Calculated properties

[transition-state theory on optB88-vdW//r²SCAN+rVV10 (no better than guessing on published processes)] clean (110) surface of tungsten in comparison with amorphous SiO2 bearing 4.1 OH per square nanometer, initial uptake of HfCl4 after the inhibitor dichlorodimethylsilane (100 Pa; a full layer wherever it stays), precursor partial pressure 10 Pa (remark: r2SCAN+rVV10 missed its lab check on sticking probabilities; first steps on ideal surfaces, not a film's selectivity; one patch of a glass that a learned potential made; the limits are for a further step that takes 1 s or no time; the slab has a lower form; this approach missed its lab check on selectivity; uptake on W(110) is rough): lower limit of log10 of the uptake rate on W(110) over that on SiO2 (150 °C) = -8.9, lower limit of log10 of the uptake rate on W(110) over that on SiO2 (250 °C) = -10.6, lower limit of log10 of the uptake rate on W(110) over that on SiO2 (350 °C) = -6.5, upper limit of log10 of the uptake rate on W(110) over that on SiO2 (150 °C) = 0.0, upper limit of log10 of the uptake rate on W(110) over that on SiO2 (250 °C) = 0.0, upper limit of log10 of the uptake rate on W(110) over that on SiO2 (350 °C) = 5.2